Simulation summary

HISS gives oxygen vacancy (V_O) close to the interface between amorphous Al2O3 and amorphous InGaZnO4 (1.4 Å into the amorphous Al2O3 from interface 2, at a site bonded to 3 Al) (remark: one site in one model; one charge is only metastable; a nearby site is lower; a lower state of another sort isn't counted; not converged with the cell's size; a lower structure may be missing; the same calculation in HSE06 missed its lab check) a transition level above valence band of amorphous InGaZnO4 (+2/+1) of 5.13 eV and a transition level above valence band of amorphous InGaZnO4 (+2/0) of 4.22 eV.
PBEsol predicts that CaCo2Si2 (I4/mmm) (remark: not checked against measurements) has a Fermi surface area summed over both spins of 20.5 Å⁻², a mean Fermi velocity of 5.08 ×10⁵ m/s and a density of states at the Fermi level of 0.386 states/(eV atom).
HSE06 predicts that Sn on Hf's site in monoclinic HfO2 (P21/c) (charge -1, spin 1/2, about C1 symmetry, nucleus: O with 3 Hf at 2.11 to 2.20 Å and 1 Sn at 2.37 Å, 2.37 Å from the atom with the most spin) (remark: this charge is never the stable one) has a principal ¹⁷O hyperfine value (smallest in size) of -43.8 MHz, a principal ¹⁷O hyperfine value (middle in size) of -44.0 MHz, a principal ¹⁷O hyperfine value (largest in size) of -66.5 MHz and a core-polarization part of the isotropic ¹⁷O hyperfine coupling of 5.35 MHz.
r²SCAN on HSE06 geometries gives Sn on Ga's site next to interstitial O in InGaZnO4 (P2/m) (Ga and Zn ordered in rows, charge 0, spin 1/2, about C1 symmetry, nucleus: O with 2 Zn at 1.98 Å, 1 O at 2.14 Å, 1 Ga at 2.21 Å and 1 Sn at 2.21 Å, part of the defect, 2.14 Å from the atom with the most spin) (remark: this charge is never the stable one; in a test radical the isotropic part was over 25% off the all-electron value) an isotropic ¹⁷O hyperfine coupling a of -83.8 MHz and an axial ¹⁷O hyperfine coupling b (A∥ = a + 2b) of -61.4 MHz.